DFT results

[r²SCAN+rVV10 with HSE06 band edges] hexagonal MoS₂ (0001)/CuInSe₂ (110) heterojunction: valence band step from CuInSe₂ to MoS₂ = -0.124 eV, conduction band step from CuInSe₂ to MoS₂ = 0.580 eV
[r²SCAN+rVV10 with HSE06 band edges] P63mc AlN(10-10) on P63mc PbI2(0001) [4H polytype]: valence band step from PbI₂ to AlN = 0.187 eV, conduction band step from PbI₂ to AlN = 3.63 eV
[r²SCAN+rVV10 with HSE06 band edges] F-43m GaP(110) on P-3m1 Mg3Nb6O11(11-20): valence band step from Mg₃Nb₆O₁₁ to GaP = -0.474 eV, conduction band step from Mg₃Nb₆O₁₁ to GaP = 0.557 eV
[r²SCAN+rVV10 with HSE06 band edges] InGaP₂ (100) [zincblende (110)]/tetragonal BaTiO₃ (110) heterojunction: valence band step from BaTiO₃ to InGaP₂ = 3.17 eV, conduction band step from BaTiO₃ to InGaP₂ = 1.67 eV
[r²SCAN+rVV10 with HSE06 band edges] AlGaN₂ (010) [wurtzite (10-10)]/monoclinic BiVO₄ (110) heterojunction: valence band step from BiVO₄ to AlGaN₂ = 0.236 eV, conduction band step from BiVO₄ to AlGaN₂ = 1.49 eV
[r²SCAN+rVV10 with HSE06 band edges] tetragonal GeO₂ (100)/Ag₂SiO₃ (001) heterojunction: valence band step from Ag₂SiO₃ to GeO₂ = -1.24 eV, conduction band step from Ag₂SiO₃ to GeO₂ = 0.492 eV
[r²SCAN+rVV10 with HSE06 band edges] AlGaN₂ (100) [wurtzite (11-20)]/HfSiO₄ (110) heterojunction: valence band step from HfSiO₄ to AlGaN₂ = 2.24 eV, conduction band step from HfSiO₄ to AlGaN₂ = -0.660 eV
[r²SCAN+rVV10 with HSE06 band edges] Fm-3m PbTe(100) on P42/mnm ZnSb2O6(100): valence band step from ZnSb₂O₆ to PbTe = 3.14 eV, conduction band step from ZnSb₂O₆ to PbTe = 0.710 eV
[r²SCAN+rVV10 with HSE06 band edges] InSb (100)/trigonal Pr₂O₃ (0001) heterojunction (remark: 4f levels left out): valence band step from Pr₂O₃ to InSb = 2.85 eV, conduction band step from Pr₂O₃ to InSb = -2.26 eV
[r²SCAN+rVV10 with HSE06 band edges] Pm-3m Sr3BiN(110) on Fm-3m KCl(110), fit 2: valence band step from KCl to Sr₃BiN = 5.37 eV, conduction band step from KCl to Sr₃BiN = -0.500 eV
[r²SCAN+rVV10 with HSE06 band edges] RuIn₃ (001)/YN (100) heterojunction: valence band step from YN to RuIn₃ = 0.906 eV, conduction band step from YN to RuIn₃ = 0.400 eV
[r²SCAN+rVV10 with HSE06 band edges] F-43m GaSb(110) on Fm-3m PbSe(110): valence band step from PbSe to GaSb = 0.634 eV, conduction band step from PbSe to GaSb = 0.938 eV